With HSE06 ΔSCF on r²SCAN+rVV10 geometries, we obtain for a surface N atom (bonded to 2 H, and to C of the adsorbate; 0.4 Å above the adsorbate-free surface's top heavy atom) beside reacted CO (turned into CH2NO (with NH2 from the slab, on Si)) on a-Si₂N₂O terminated by NH₂ (1.7 nm⁻²), OH (3.4 nm⁻²) and NH (3.4 nm⁻²) (coverage 0.85 per nm²) (remark: its lab check passed, but had no case like this; one small patch, and a learned potential made the glass; the surface is metastable, as it has a lower form; other products may be lower) a N 1s BE (vs. E_vac of the adsorbate-free surface, one-point calibration to experiment) of 404.91 eV and a N 1s BE shift from the substrate signal of 2.65 eV.
With PBEsol, we obtain for diffusion of the Al vacancy along the coincidence interface of RuAl(110) with O-terminated α-quartz SiO2(0001) (matched at 10:6 surface cells, rotated by 0°, SiO2 strained by 1.1% and -1%) (remark: the same calculation in r2SCAN missed its lab check; an idealized interface; may depend on the cell's width; not relaxed in its magnetic state; the interface was relaxed in a higher electronic state) a segregation energy of the defect from the RuAl lattice interior (negative = trapped at the boundary) of -2.41 eV.
Calculations on Al(C₂H₅)I* → Al(C₂H₅)* + I* on θ-CuAl₂(101) (Al/Cu-terminated) with r²SCAN+rVV10//rev-vdW-DF2 (remark: the same calculation in rev-vdW-DF2 missed its lab check) yield a reaction barrier measured from the adsorbed reactant of 0.20 eV.
Calculations on As on Cd's site in Mg3CdTe4 in P-43m (an ordered alloy) with r²SCAN+rVV10 with HSE06 band edges (remark: spin-orbit coupling matters here, and is left out; the host's gap may be too narrow) yield a charge-state transition level (+1/0) referenced to the VBM of 1.62 eV, a charge-state transition level (+1/0) under the CBM of 1.13 eV, a charge-state transition level (0/−1) referenced to the VBM of 2.05 eV and a charge-state transition level (0/−1) under the CBM of 0.70 eV.
With HSE06, we obtain for an Ir substitutional on Ti (Ir_{Ti}) in antiferrodistortive strontium titanium trioxide (charge +1, spin 1, about C1 symmetry, nucleus: O with 1 Ir at 1.96 Å, 1 Ti at 2.00 Å and 2 Sr at 2.65 to 2.75 Å, 1.96 Å from the atom with the most spin, mean of 2 alike) (remark: some of the distortion may be the host's own) a net p-electron spin within the atom's projector augmented-wave sphere of 0.045 electrons.
With rev-vdW-DF2, we obtain for CH3CH2I adsorbed on Mo(110) precovered with 1.7 C6H6 per nm² (1.75 nm² cell) (remark: this method missed its lab check on clean surfaces) an adsorption energy, with more negative values meaning stronger binding of -1.30 eV.
With r²SCAN on HSE06 geometries, we obtain for a B substitutional on Mg adjacent to a vacancy on the O sublattice (B_{Mg}–V_{O}) in magnesium monoxide (charge 0, spin 1/2, about Cs symmetry, nucleus: Mg with 5 O at 2.05 to 2.13 Å and 1 B at 2.48 Å, 2.48 Å from the atom with the most spin, mean of 2 alike) a CQ(²⁵Mg) of -0.96 MHz and a Voronoi spin population of the atom of 0.052 electrons.
With ωB97M-V without VV10//ωB97X-D3(BJ), we obtain for gaseous Ge(NH2)(dmamp) (name: amido(1-dimethylamino-2-methyl-2-propoxo)germanium) an electric dipole moment of 3.44 D.
With PBEsol ΔSCF on r²SCAN+rVV10 geometries, we obtain for a C atom (in CH3; bonded to 3 H, and to Pt of the surface) of the adsorbed product of the step AlMe2(OiPr) → AlMe(OiPr)* + Me* on bare Pt(111) (coverage 0.94 per nm²) (remark: not checked against measurements; the program warned about the relaxation's electronic state; the product may have lower forms) a C 1s core-level shift vs. C bonded to 3 H and Al in gaseous AlMe2(OiPr) (adsorbate-free surface work function added) of -0.90 eV.
Calculations on the reaction O-La(iPrCp)2* + O3 → O-La(iPrCp)(iPrCpO3)* (oxidant's insertion; following O-H* + La(iPrCp)3 → O-La(iPrCp)2* + iPrCpH; the grafted La is bonded to two O and two OH of the surface) on alpha-cristobalite SiO₂ (101) surface, single silanol coverage 4.9 /nm² (1.63 nm² cell) with HSE06-D3(BJ)//r²SCAN+rVV10 (remark: not checked against measurements; other bonds change too; the reference surface relaxed to a lower form) yield an energy of the product relative to the separated reactants of -2.58 eV.
Calculations on an ordered monolayer of the carboxylic acid C11H5F17O2 (R-COOH → RCOO* + H*, R = 1H,1H,2H,2H-perfluorodecyl, H* on a surface anion) on unfunctionalized GaN(101̄0) (3.04 molecules per nm², 1 per cell) with rev-vdW-DF2 (remark: this kind of calculation missed its lab check) yield a monolayer height, measured from the uncoated surface's highest atom to the molecules' highest atom with H omitted of 12.7 Å.
Calculations on the band of the Ru-O stretch of O bonded to Mo and Ru (mixed with the Mo-Cl stretch of Cl bonded to Mo; the higher in wavenumber of 2 such; one mode per cell) at the reacting site after the step MoO2Cl2 → MoO2Cl* + Cl* on bare Ru(0001) surface (1.0 nm² cell) with r²SCAN+rVV10 (remark: such values missed their lab check in r2SCAN+rVV10; the product may have lower forms) yield a harmonic wavenumber of 433 cm^-1.
Calculations on SiClN(C(CH₃)(NCH₃))(CH₃) adsorbed on Co/Si-terminated CoSi₂(110) with rev-vdW-DF2 yield a net adsorbate charge (Bader partitioning of the electron density) of -1.02 e, a ΔΦ upon adsorption (1 adsorbate per 1.21 nm²) of -0.58 eV and a harmonic ν_max of the adsorbate of 3034 cm^-1.
With ωB97X-D3(BJ), we obtain for an intermediate in the gas-phase exchange of ligands between TaHI₄ and AlH₃ to give TaH₂I₃ and AlH₂I (singlet, with both the old and the new bonds) a d(Al–I) for the bond formed by the reaction of 2.61 Å and a Mayer bond order (MBO) of the Al–I bond created during the reaction of 0.65.
Calculations on gaseous Co(CO)(NO)(PF3) (name: carbonyl(nitrosyl)(trifluorophosphine)cobalt) with G0W0@ωB97X-D3(BJ)//ωB97X-D3(BJ) (remark: not checked against measurements; spin-contaminated) yield a negative of the energy of occupied level 25 relative to vacuum, counted from the highest, degenerate levels grouped of 22.8 eV, a negative of the energy of occupied level 26 relative to vacuum, counted from the highest, degenerate levels grouped of 35.1 eV, a negative of the energy of occupied level 27 relative to vacuum, counted from the highest, degenerate levels grouped of 35.7 eV, a negative of the energy of occupied level 28 relative to vacuum, counted from the highest, degenerate levels grouped of 38.6 eV and a negative of the energy of occupied level 29 relative to vacuum, counted from the highest, degenerate levels grouped of 40.1 eV.
With r²SCAN on r²SCAN+rVV10 geometries, we obtain for a surface O atom (bonded to Ga, and to Mo of the adsorbate; 1.3 Å below the adsorbate-free surface's top heavy atom; one of 2 alike) beside the adsorbed product of the step O-H* + O-MoF5* → (O)2MoF4* + HF (earlier: MoF6 binds at O-H and loses F as HF) on amorphous InGaZnO4 with 6.9 OH per nm² (coverage 0.86 per nm²) (remark: one small patch, and a learned potential made the glass; the surface is metastable, as it has a lower form; the product may have lower forms; less sure, as electrons probably drifted into a level that the hole pulls down) a q_Bader(O) with the core hole (hole charge included) of -0.61 e.